r2SCAN molecular dynamics predicts that one impact of a neutral 25 eV He atom on clean (100)-oriented tungsten surface (perpendicular impact on a slab at 0 K, lateral offsets of 0.42 Å from an uppermost W and 1.76 Å from W lying 1.5 Å below the top, depth positive below the highest host atom) (remark: one trajectory, not a mean) has a gain in potential energy (at 0.4 fs) of 0.02 eV, a gain in potential energy (at 2.2 fs) of 0.10 eV, a gain in potential energy (at 4.1 fs) of 0.25 eV, a gain in potential energy (at 6 fs) of 1.48 eV, a gain in potential energy (at 8.5 fs) of 21.18 eV and a gain in potential energy (at 11 fs) of 2.78 eV.
r2SCAN molecular dynamics gives one impact of a neutral 25 eV Ar atom on Si(100)-2×1 fully covered by F-Si-Si-F dimers (incident along the normal, on a line that passes 1.31 Å from Si 2.5 Å below the top and 0.63 Å from Si 3.9 Å below the top, slab at 0 K, depths below the host's highest atom, negative above it) (remark: one trajectory, not a mean) a gain in potential energy (at 1.2 fs) of -0.01 eV, a gain in potential energy (at 7.1 fs) of 0.07 eV, a gain in potential energy (at 13 fs) of 0.48 eV, a gain in potential energy (at 19 fs) of 1.23 eV, a gain in potential energy (at 25.1 fs) of 1.31 eV and a gain in potential energy (at 31.3 fs) of 1.06 eV.